DFT results

AlB4N5 [Imm2] was studied in OFR2, where its volume per atom equals 7 Å³/atom.
ordered HfGe0.25Sn0.75 [P-43m] was studied in HSE06, where its E_f equals 0.6 eV/atom.
Within WC, ordered In0.2Ga0.6Al0.2Sb [R3m] (remark: doubtful: it includes the strain energy of another functional's geometry) is found to have an E_f of -0.1 eV/atom.
Within PET-OMat-S (machine-learned potential), MgCuGa [P-62m] is found to have a volume per atom of 16 Å³/atom.
Within HSE12s, ordered In0.25Ga0.75Te0.5S0.5 [P3m1] (sheared by +2.25% between the [1-100] and [11-20] axes) is found to have a computed E_g of 0.5 eV.
Within PBEsol, Ca2SiSe2S2 [Cc] is found to have an average high-frequency dielectric constant of 5.780 and an orientationally averaged refractive index in the long-wavelength limit of 2.404.
Within PBEsol, In6NP4As [R3] is found to have a lowest q = 0 optical phonon frequency ν_opt (minus sign if imaginary) of 50.29 cm⁻¹.
CsCN [Pmmn] was studied in TM, where its E_f equals -0.3 eV/atom. As measured, CsCN (Pm-3m) has a formation enthalpy of -121 kJ/mol (298.15 K).
CaAlSb [I4/mmm] was studied in PBEsol, where its volume per atom equals 25 Å³/atom.
Within GW (G0W0 from r2SCAN), Sc4Ga3N7 [R3m] is found to have a computed direct gap E_g,dir of 2.285 eV.
Na4AuIBrCl [P2/m] (ε_[001] = -0.8%, uniaxial) was studied in PBE0, where its computed direct gap E_g,dir equals 3.537 eV.
SiGeN2 [Pmn21] was studied in PBEsol, where its E_f equals -0.5 eV/atom.